DFT results

[HSE] rock-salt magnesia, phosphorus interstitial (Pᵢ), charge +3: P–O distance to the 3 nearest O neighbors = 1.61 Å, stretching force constant between phosphorus and each of its 3 nearest oxygen atoms = 22.8 eV/Å², nearest-neighbor P–Mg distance = 2.17 Å, k_stretch(P–Mg) for the nearest Mg = 19.2 eV/Å²
[GGA-PBEsol] corundum-type gallia, phosphorus replacing gallium (PGa), neutral: P–O distance to the 3 nearest O neighbors = 1.72 Å, stretching force constant between phosphorus and each of its 3 nearest oxygen atoms = 7.0 eV/Å², d(P–O) for the 4th–6th nearest O atoms = 2.47 Å, bond-stretching force constant k between P and its 4th through 6th closest O atoms = 0.8 eV/Å²
[r²SCAN] bixbyite indium sesquioxide, phosphorus replacing oxygen (PO), charge +5, P relaxed off the site, like an interstitial beside a vacancy: distance r(P–O) to the nearest O (counting atoms neighbouring P or its initial position) = 1.57 Å, phosphorus–oxygen separation (2nd–3rd closest O atoms neighbouring P or its initial position) = 1.59 Å, distance r(P–In) to the nearest In (counting atoms neighbouring P or its initial position) = 2.58 Å, d(P–In) for the 2nd closest In neighboring P or its starting site = 2.94 Å, interatomic distance from P to its 3rd nearest In among the neighbours of P and of its original site = 2.98 Å, d(P–In) for the 4th closest In atom among the neighbours of P and of its initial site = 3.91 Å